DFT results

At the r²SCAN level, F on O's site next to N on O's site in wurtzite ZnO in P63mc (charge 0, atom: Zn with 1 N at 1.88 Å, 2 O at 1.96 Å and 1 F at 2.32 Å, 1.9 Å from the defect) shows a Zn Bader charge q (ground state) of 1.18 e and a change in Zn Bader charge relative to the perfect crystal of -0.09 e. According to r2SCAN on r2SCAN+rVV10 geometries, a surface Zn atom (bonded to 4 O; 1.7 Å below the adsorbate-free surface's top heavy atom) beside intact adsorbed SiH3(NiPr2) on clean amorphous InGaZnO4 surface (surface coverage 0.86 nm⁻²) (remark: one small patch, and a learned potential made the glass; partly dissociated, with a bond stretched by over 18%; at best metastable, as a reacted form is lower; a bond of the surface opens) has a ground-state q_Bader(Zn) of 1.31 e and a Bader charge of Zn with the core hole (hole charge included) of 1.90 e.